HSE run on rutile GeO₂, As_Ge center, charge 0, spin 1/2, about D2h symmetry, nucleus: Ge with 6 O at 1.87 to 1.92 Å, 2.9 Å from the atom with the most spin, mean of 2 alike (remark: this charge is never the stable one; the sign means little, as η is near 1) finished: e²qQ/h of ⁷³Ge = 17.7 MHz, quadrupole asymmetry parameter = 1
DD-PBE0 on HSE06 geometries run on alpha-quartz SiO2 [P3221], Ge on Si's site next to interstitial K, charge 0, spin 1/2, about C1 symmetry, nucleus: Ge with 4 O at 1.83 to 1.90 Å, part of the defect and with the most spin (remark: this charge is never the stable one) finished: e²qQ/h of ⁷³Ge = -43.8 MHz, Voronoi spin population of the atom = 0.520 electrons
DD-PBE0 on HSE06 geometries run on hexagonal La₂O₃ [P-3m1], Oᵢ–Ge_La center, charge 0, spin 1/2, about C1 symmetry, nucleus: Ge with 4 O at 1.76 to 1.78 Å, part of the defect, 3.1 Å from the atom with the most spin (remark: this charge is never the stable one) finished: e²qQ/h of ⁷³Ge = -11.5 MHz, Voronoi spin population of the atom = -0.003 electrons
r²SCAN on HSE06 geometries run on wurtzite GaN, Ge_Ga–Ca_Ga center, charge +1, spin 1/2, about C1 symmetry, nucleus: Ge with 4 N at 1.83 to 1.89 Å, part of the defect, 4.92 Å from the atom with the most spin finished: e²qQ/h of ⁷³Ge = 15.2 MHz, Voronoi spin population of the atom = 0.000 electrons